formula, space group, system, theory, remark, result
tetragonal Na2LiAlI4, I4/mmm, -, HISS+SOC, -, calculated minimum vertical band gap 1.814 eV; orientationally averaged effective hole mass (harmonic average) 0.215 mₑ; modulus of rigidity (Hill average) 9.15 GPa; Hill-averaged Young's modulus 23.34 GPa; elastic tensor component C11 35.22 GPa; elastic tensor component C12 6.30 GPa
Sn3GeS2Se6, P3m1, -, TM, -, calculated minimum vertical band gap 0.559 eV
cubic GaAl6BN8, F-43m, under 3 GPa pressure, HSE06, -, calculated minimum vertical band gap 4.503 eV
monoclinic SrN3Br, P2_1/m, at the lattice parameters of SrN3Cl, r2SCAN+D3(BJ), -, calculated minimum vertical band gap 4.242 eV
monoclinic CsKAuAs, P2_1/m, under 2 GPa pressure, HSE06, -, calculated minimum vertical band gap 1.425 eV
orthorhombic Bi2S2Se, Immm, -, optB88-vdW, -, calculated minimum vertical band gap 0.789 eV
RbKBaSrBr6, R3, -, HSE06, -, calculated minimum vertical band gap 5.702 eV
orthorhombic Rb2LiBi, Cmcm, "(001) biaxial strain, ε = -2%", DSH, -, calculated minimum vertical band gap 1.472 eV
tetragonal Rb2NaLiTe2, P-4m2, -, HSE06, -, calculated minimum vertical band gap 3.074 eV
tetragonal CuGa2AsS2, I-4m2, +2% axial strain along [100] at fixed cross-section, HSE06, -, calculated minimum vertical band gap 0.991 eV; strain energy 3.619 meV per atom; stress along the uniaxial loading direction (positive for tension) 2.774 GPa
monoclinic In2SbGaAlAs5, Cm, -, PBEsol, -, calculated minimum vertical band gap 0.644 eV
trigonal Sc2AlGaW2O12, P-3, -, HSE06, -, calculated minimum vertical band gap 4.133 eV
tetragonal ScAgCr2O8, I-4m2, under 2.5 GPa pressure, HSE06, -, calculated minimum vertical band gap 1.945 eV
orthorhombic Ta2MoO8, Cmm2, at the lattice parameters of V2MoO8, HSE12, -, calculated minimum vertical band gap 3.541 eV
monoclinic Ge5S4Te, C2/m, -, r2SCAN+rVV10, doubtful: the gap is so narrow that the bands may be crossed or inverted, calculated minimum vertical band gap 0.180 eV
K2YO6I, Fm-3m, -, HSE06, -, calculated minimum vertical band gap 4.435 eV